First-principles data

vacuum-separated HfO2 (011) slab containing 8 cation planes and constructed from the non-centrosymmetric orthorhombic structure (space group Pca2_1), polar along c, each face carrying 3 H2O per 37 Å² surface cell
functional: LDA on r2SCAN+rVV10 geometries
remark: not checked against measurements
bulk energy of the parent phase with respect to monoclinic P21/c bulk: 48.6 meV per cation

isolated slab with 2 metal-atom layers built from bulk non-polar Pbcn ZrO2 in the (110) orientation, orientation given in the axes of a 5.0 × 5.6 × 5.2 Å cell, both faces clean, constrained to its original symmetry
functional: one-shot HSE06 on r2SCAN+rVV10 orbitals and geometries
remark: not checked against measurements
bulk energy of the parent phase with respect to monoclinic P21/c bulk: 108.6 meV per cation

vacuum-separated Hf0.5Zr0.5O2 (111) slab containing 8 cation planes and constructed from the non-centrosymmetric orthorhombic structure (space group Pca2_1), polar axis: c, ordering: alternate Hf/Zr planes, surface substitution: O → 2 F, count on each face: 4 per 45 Å² cell
functional: PBEsol on r2SCAN+rVV10 geometries
remark: not checked against measurements
bulk energy of the parent phase with respect to monoclinic P21/c bulk: 55.2 meV per cation
vacuum level of the positively polarized surface relative to the negatively polarized surface: -2.57 eV